Computed values

indium gallium zinc oxide in R3m, rhombohedral, substitutional Ti impurity at the Ga site, ordered model, charge +1 / HSE06 hybrid DFT (remark: its small supercell probably lowers the symmetry) / minimum principal value of the onsite force-constant tensor Φii of the titanium atom 20.2 eV/Å² / intermediate principal value of the onsite force-constant tensor Φii of the titanium atom 31.9 eV/Å² / on-site force constant of Ti along the stiffest direction 31.9 eV/Å²